At the DD-RSH-CAM level, a manganese-on-silicon substitution (Mn$_\text{Si}$) in GeSi$_3$ [No. 115] (ordered alloy, Wyckoff position 2g with 2 Si and 2 Ge neighbors at an average distance of 2.38 Å) shows a nearest-neighbour Mn–Si distance, charge state +1 of 2.55 Å, a magnitude of the Mn displacement from its lattice site for defect charge +1 of 0.02 Å, a nearest-neighbour Mn–Si distance, charge state 0 of 2.48 Å, a magnitude of the Mn displacement from its lattice site for defect charge 0 of 0.10 Å, a nearest-neighbour Mn–Si distance, charge state -1 of 2.48 Å and a magnitude of the Mn displacement from its lattice site for defect charge -1 of 0.07 Å.